With r²SCAN+rVV10, we obtain for N5Nb4 (space group I4/m, No. 87) an elongation ratio of the Wulff shape of 1, a flatness of the Wulff construction of 1.04, a fractional area of the dominant set of symmetry-equivalent faces on the Wulff polyhedron of 56 %, a mean surface energy of the equilibrium morphology of 1.747 J/m^2, a 5 nm particle formation energy of -1.127 eV atom⁻¹ and an equilibrium morphology sphericity of 0.84.

With r²SCAN+rVV10, we obtain for AuInZr (space group F-43m, No. 216) a mean atomic volume of 22.3 Å³/atom.

With r²SCAN, we obtain for Au2CdZr (space group Fm-3m, No. 225) an enthalpy of formation of -0.51 eV atom⁻¹.

With r²SCAN, we obtain for the (001) surface of NbNi3 (space group Pmmn) (no spin) a vacuum work function of 4.84 eV.

With r²SCAN, we obtain for Bi2P4O13 (space group C2/c) a net magnetic moment μ of 0.00 μB per atom.

With r²SCAN+U, at the ground state's structure, we obtain for I4NaY (space group P2/c, No. 13) an estimated E_C − E_5d(Ce³⁺) of 0.82 eV.

Calculations on the (013) surface of Pt2Mo-type VNi2 (space group Immm) (no spin) with r²SCAN+rVV10 yield a specific surface energy of 3.10 J/m^2.

Calculations on InO3Sc (space group R-3, No. 148) with HSE06 yield a calculated minimum direct band gap of 5.13 eV, a ρ of 5.68 g cm⁻³ and a decomposition energy ΔE_d (compound minus competing phases) of 39 meV atom⁻¹.